PBE0-D3(BJ)//ωB97X-D3(BJ) run on product complex of the gas-phase protolysis MoHCp(CO)3 + HCl → MoHCl(CO)3 + CpH, spin singlet (remark: not checked against measurements) finished: relative enthalpy ΔH at 298 K (isolated reactants taken as zero) = 58.8 kJ/mol
ωB97M-V//ωB97X-D3(BJ) run on reactant complex (RC) for the insertion reaction RhCl3 + SiF2 → Rh(SiClF2)Cl2 in the gas phase, spin singlet (remark: not checked against measurements; a ground state's spin is unsure) finished: relative enthalpy ΔH at 298 K (isolated reactants taken as zero) = -58.6 kJ/mol